Simulation summary

Task: estimate the phonons alone in PBEsol, at 300 K result for LiRh3 (space group Imm2).
Answer: electron mean free path λ (300 K) 6.3 nm